Formula  Space group  Method  Result
YPt2Al  Fm-3m  DFT (r2SCAN)  magnetic moment 0.0 μ_B/atom
KBi2  Fd-3m  phonons alone in PBEsol, at 300 K, with spin-orbit coupling  electron-phonon resistivity at 300 K (SOC included) 42.17 μΩ·cm; electronic mean free path ℓ at T = 300 K with spin–orbit interaction 5.3 nm
SnP4O12  Pbcn  DFT (r2SCAN)  atomic volume 14 Å^3/atom
YPd2Si2  I4/mmm  DFT (r2SCAN)  formation energy from the elements -1.0 eV per atom